BaCsSb in #129 / HSE / V/N 53.4 Å3/atom
AuPdAgZr in #47 / MACE-MPA-0 (machine-learned potential) / ΔEf -0.29 eV atom⁻¹